compound, theory, result
"Σ3(112) grain boundary in W with H at interstitial site 1 and substitutional Si at the loose site, in a 3-fold supercell", "r2SCAN (our DFT code, on a learned potential's structure, grain ang: 15, mesh ang: 40, relaxed ang: 10)", mean segregation energy ΔE_seg per point defect -0.3 eV; grain boundary formation energy 0.58 J m⁻²
Σ27(115) Rh GB with S_Rh at the large-volume site, PET-MAD (a learned potential), mean segregation energy ΔE_seg per point defect -0.64 eV; grain boundary formation energy 0.71 J m⁻²; grain boundary expansion 1.19 Å
"Σ13(320) Rh grain boundary co-doped with S in interstitial position 1, Si on the open Rh site and P on the tight Rh site", "HSE06 (our DFT code, on a learned potential's structure, coarse mesh)", mean segregation energy ΔE_seg per point defect -1.08 eV; grain boundary formation energy -0.31 J m⁻²
(10-14) GB in Ru with C inserted in interstice 1, PET-MAD (a learned potential), mean segregation energy ΔE_seg per point defect -1.26 eV; grain boundary formation energy 0.82 J m⁻²; grain boundary expansion 0.354 Å
Σ11(113) molybdenum grain boundary doped with interstitial carbon (site 1) and with the host atom removed from its largest-volume site, PET-MAD (a learned potential), mean segregation energy ΔE_seg per point defect -0.94 eV; grain boundary expansion 0.743 Å
Σ9(221) grain boundary in Cu with C at interstitial site 3, DFT (r2SCAN), mean segregation energy ΔE_seg per point defect -0.38 eV; grain boundary formation energy 0.55 J m⁻²; grain boundary expansion 0.431 Å; RA 0.576 fΩ m²
a Σ17(410) grain boundary in Cu with O for its roomy atom, "HSE06 (our DFT code, on a learned potential's structure, coarse mesh)", mean segregation energy ΔE_seg per point defect -0.92 eV
a Σ11(332) grain boundary in Cu with S for its roomy atom, PET-MAD (a learned potential), mean segregation energy ΔE_seg per point defect -0.12 eV; grain boundary formation energy 0.71 J m⁻²; grain boundary expansion 0.772 Å
(10-13) GB in Ru with O inserted in interstice 1, "r2SCAN (our DFT code, on a learned potential's structure, mesh ang: 32)", mean segregation energy ΔE_seg per point defect -0.81 eV; grain boundary formation energy 0.24 J m⁻²
Σ7(123) grain boundary in W with B at interstitial site 2, DFT (r2SCAN), mean segregation energy ΔE_seg per point defect -3.48 eV; grain boundary formation energy -0.43 J m⁻²; grain boundary expansion 0.503 Å
Σ5(210) grain boundary in molybdenum with sulfur replacing the host atom at the small-volume site, "r2SCAN (VASP, on a learned potential's structure, cutoff ev: 450, mesh ang: 32, semicore: True)", mean segregation energy ΔE_seg per point defect -2.34 eV; grain boundary formation energy 0.58 J m⁻²
a Σ13(510) grain boundary in Mo with O in hole 1, DFT (r2SCAN), mean segregation energy ΔE_seg per point defect -2.24 eV; grain boundary expansion 0.315 Å
Σ7(123) grain boundary in Rh with O at interstitial site 2, "HSE06 (our DFT code, on a learned potential's structure, mesh ang: 24)", mean segregation energy ΔE_seg per point defect -0.48 eV
Σ5(100) twist GB of Cu with its roomy and tight lattice sites both vacant, DFT (r2SCAN), mean segregation energy ΔE_seg per point defect -0.512 eV; grain boundary formation energy 1.49 J m⁻²; grain boundary expansion 0.635 Å; RA 0.223 fΩ m²
"co-doped Σ3(112) W grain boundary in a 3-fold cell, with interstice 1 occupied by F, interstice 3 by Si and the tight-site W atom replaced by S", "r2SCAN (our DFT code, on a learned potential's structure, mesh ang: 24, spin orbit: True)", mean segregation energy ΔE_seg per point defect -0.35 eV
a Σ13(134) grain boundary in W with S for its roomy atom and P for its tight atom, DFT (r2SCAN), mean segregation energy ΔE_seg per point defect -2.02 eV; grain boundary formation energy 0 J m⁻²; grain boundary expansion 1.15 Å; RA 1.657 fΩ m²
Σ17(530) grain boundary in Mo with S at interstitial site 1 and O at interstitial site 3, DFT (r2SCAN), mean segregation energy ΔE_seg per point defect -2.38 eV; grain boundary formation energy -0.56 J m⁻²; grain boundary expansion 0.703 Å; RA 1.255 fΩ m²
Rh Σ19(331) GB with co-segregated S (interstitial site 1) and N (large-volume substitutional site), "r2SCAN (our DFT code, on a learned potential's structure, grain ang: 18, mesh ang: 40, relaxed ang: 12)", mean segregation energy ΔE_seg per point defect -0.96 eV
Σ27(115) grain boundary in Cu with O at interstitial site 2 and substitutional S at the loose site, PET-MAD (a learned potential), mean segregation energy ΔE_seg per point defect -0.1 eV; grain boundary expansion 1.68 Å
a Σ13(510) grain boundary in Cu with C in hole 1 and O for its roomy atom and its tight atom taken out, "HSE06 (our DFT code, on a learned potential's structure, coarse mesh)", mean segregation energy ΔE_seg per point defect -0.91 eV
(11-22) GB in Ru missing one atom each at its spacious site and its tight site, DFT (r2SCAN), mean segregation energy ΔE_seg per point defect -1.72 eV; grain boundary formation energy 2.248 J m⁻²; grain boundary expansion 0.338 Å; RA 0.612 fΩ m²
Σ3(111) grain boundary in Co with substitutional C at the tight site (4-fold supercell), "r2SCAN (VASP, cutoff ev: 450, mesh ang: 32)", mean segregation energy ΔE_seg per point defect 1.02 eV; grain boundary formation energy 0.93 J m⁻²
Σ27(552) grain boundary in W (structure 2) with F substituted at the loose site and H at the tight site, "HSE06 (our DFT code, on a learned potential's structure, mesh ang: 12)", mean segregation energy ΔE_seg per point defect -0.91 eV
"N-segregated Σ11(113) GB of Rh (2× cell, interstitial position 1)", "r2SCAN (VASP, on a learned potential's structure, cutoff ev: 450, mesh ang: 32, semicore: True)", mean segregation energy ΔE_seg per point defect -0.41 eV
Σ13(134) grain boundary in tungsten with hydrogen segregated to interstitial site 2, DFT (r2SCAN), mean segregation energy ΔE_seg per point defect -0.98 eV; grain boundary formation energy 1.90 J m⁻²; grain boundary expansion 0.349 Å; RA 1.289 fΩ m²
Σ11(113) grain boundary in cobalt with phosphorus replacing the host atom at the small-volume site, DFT (r2SCAN), mean segregation energy ΔE_seg per point defect -0.24 eV; grain boundary formation energy 0.17 J m⁻²; grain boundary expansion 0.997 Å
W Σ11(332) GB with P and O co-segregated to interstitial sites 2 and 3 respectively, DFT (r2SCAN), mean segregation energy ΔE_seg per point defect -2.53 eV; grain boundary formation energy -0.89 J m⁻²; grain boundary expansion 0.928 Å; RA 1.841 fΩ m²
a Σ5 twist (100) grain boundary in W with N in hole 2, "r2SCAN (our DFT code, on a learned potential's structure, mesh ang: 32)", mean segregation energy ΔE_seg per point defect -3.34 eV; grain boundary formation energy 2.01 J m⁻²
(10-12) GB in Ru with S inserted in interstice 2, "HSE06 (our DFT code, on a learned potential's structure, coarse mesh)", mean segregation energy ΔE_seg per point defect -1.70 eV
Cu Σ11(113) GB in a 3× cell co-doped with C (interstitial site 1 plus loose substitutional site) and P (tight substitutional site), DFT (r2SCAN), mean segregation energy ΔE_seg per point defect -0.59 eV; grain boundary expansion 1.02 Å
second variant of the Σ3(111) grain boundary in tungsten with the compressed atom removed, "r2SCAN (our DFT code, on a learned potential's structure, mesh ang: 32)", mean segregation energy ΔE_seg per point defect -4.21 eV
Σ27(552) grain boundary in Mo with C at interstitial site 2 and substitutional S at the tight site, "HSE06 (VASP, on a learned potential's structure, coarse mesh)", mean segregation energy ΔE_seg per point defect -2.66 eV